Calculations on silicon carbide (P6_3/mmc) with DFT (r2SCAN) (remark: doubtful: it includes the strain energy of another functional's geometry) yield a relative energy vs. the P63mc polymorph of 888.0 meV atom⁻¹.